Computed values

HSE06@PBE gives a two-dimensional structure of In3GaSe4 (in-plane uniaxial ε = +1.2%, ⊥ shortest lattice translation) (remark: doubtful) an ionisation energy of 6.37 eV.
GGA-PBE predicts that a two-dimensional structure of germanium selenide (GeSe) has an ionisation energy of 4.54 eV.